DFT results

Cd2Zn4SSe5 in #8 by PET-OMat-S (machine-learned potential) => formation energy -0.68 eV per atom
hafnium nickel germanide Hf2NiGe2 in #12 by DFT (PBEsol) => formation energy -0.77 eV per atom
Cs2InBr3Cl2 in Cm by DFT (PBEsol) => formation energy -1.56 eV per atom
intermetallic Au3Ag4In2 in #12 by OFR2 (remark: doubtful: it includes the strain energy of another functional's geometry) => formation energy -0.12 eV per atom
B19 TiAu in Pmma by AM05 (remark: doubtful: it includes the strain energy of another functional's geometry) => formation energy -0.38 eV per atom
magnesium mercury zinc selenide MgHg2Zn2Se5 in #119 by HSE06 hybrid DFT => formation energy -0.74 eV per atom
In6N3PAs2 in #157 by DFT (PBEsol) => formation energy 0.10 eV per atom
Pb4SnSSe4 in C2/m by DFT (PBEsol) => formation energy -0.52 eV per atom
intermetallic TiMo2Al in #216 by r²SCAN+rVV10 => formation energy -0.22 eV per atom
Y2PtTe in R-3m by r²SCAN+D3(BJ) => formation energy -1.44 eV per atom
tungsten molybdenum germanide WMoGe2 in #187 by DFT (PBEsol) => formation energy 0.01 eV per atom
BaSrPBr in #160 by MS0 (remark: doubtful: it includes the strain energy of another functional's geometry) => formation energy -1.78 eV per atom
SnGeSc4Te8 in C222 by DFT (PBEsol) (remark: doubtful: it relaxed to a cell whose proportions differ from the given one's by over 8%) => formation energy -0.83 eV per atom
Ag2GaBO4 in I-4 by HSE06 hybrid DFT => formation energy -1.42 eV per atom
gold silver germanide Au6Ag5Ge in #71 by PET-OMat-S (machine-learned potential) => formation energy -0.04 eV per atom
indium gold bismuth antimonide In3Au6BiSb2 in #8 by BLYP (remark: doubtful: it includes the strain energy of another functional's geometry) => formation energy 0.06 eV per atom
In5P2As2Sb in #8 by mBEEF (remark: doubtful: it includes the strain energy of another functional's geometry) => formation energy -0.27 eV per atom
intermetallic La2Rh2Au in #127 by r²SCAN+D3(BJ) => formation energy -0.77 eV per atom
hafnium zirconium zinc oxide HfZr2ZnO in #36 by MACE-MPA-0 (machine-learned potential) => formation energy -1.23 eV per atom
Cs2KRbMg2Cd2Sb4 in #42 by BEEF-vdW => formation energy -0.48 eV per atom
Ti8C6SbAs in #10 by DFT (PBEsol) => formation energy -0.86 eV per atom
Ge3SeS2 in #46 by DFT-LDA (remark: doubtful: it includes the strain energy of another functional's geometry) => formation energy -0.32 eV per atom
intermetallic Pt2AgGa2 in #127 by r2SCAN meta-GGA => formation energy -0.52 eV per atom
Sb2Te2Se3 in #12 by SevenNet-l3i5+D3(BJ) (machine-learned potential) (remark: doubtful: it relaxed to a cell whose proportions differ from the given one's by over 8%) => formation energy -0.06 eV per atom
Mg4TeS3 in #8 by PET-OMAD-S (machine-learned potential) => formation energy -1.24 eV per atom
intermetallic Pd6CuGa5 in #10 by HSE06 hybrid DFT (remark: doubtful: it includes the strain energy of another functional's geometry) => formation energy -0.71 eV per atom
yttrium nickel aluminum germanide Y3NiAl3Ge2 in #189 by r2SCAN meta-GGA => formation energy -0.82 eV per atom
titanium cobalt nickel silicide TiCoNi2Si2 in #11 by PET-OMat-S (machine-learned potential) => formation energy -0.65 eV per atom
lithium orthotantalate in #12 by DFT (PBEsol) => formation energy -2.50 eV per atom
Sc10HfZrAg8 in I4/mmm by BEEF-vdW (remark: doubtful: it includes the strain energy of another functional's geometry) => formation energy -0.17 eV per atom
molybdenum borocarbide in #63 by r2SCAN meta-GGA => formation energy -0.31 eV per atom
intermetallic ScZr3In3 in #176 by PET-MAD-S 1.6 (machine-learned potential) => formation energy -0.30 eV per atom